{"formula": "LiPSe₂", "sg": "Cc", "case": "+0.8% equibiaxial strain in (100)", "xc": "DFT-PBEsol", "calculated band-gap energy [eV]": 0.5}
{"formula": "CdGaAlSe₄", "sg": "I4̄", "xc": "SevenNet-0 (machine-learned potential)", "single-crystal elastic constant C44 [GPa]": 22.45, "Poisson's ratio νH in the Hill approximation": 0.269, "longitudinal acoustic velocity (polycrystalline average) [km s⁻¹]": 3.247, "polycrystalline transverse sound velocity [km s⁻¹]": 1.825, "Debye temperature from elastic constants [K]": 201.8}
{"formula": "ordered In₀.₂₅Ga₀.₂₅Al₀.₅Sb", "sg": "P4̄m2", "xc": "DFT-PBE", "VRH shear modulus G [GPa]": 26.17, "VRH Young's modulus [GPa]": 65.76, "single-crystal elastic constant C11 [GPa]": 84.83, "single-crystal elastic constant C12 [GPa]": 17.64, "single-crystal elastic constant C13 [GPa]": 32.64}
{"formula": "ordered In₀.₅Ga₀.₅S₀.₂₅Se₀.₇₅", "sg": "P3m1", "xc": "r²SCAN+D3(BJ)", "electron effective mass [m_0]": 0.16}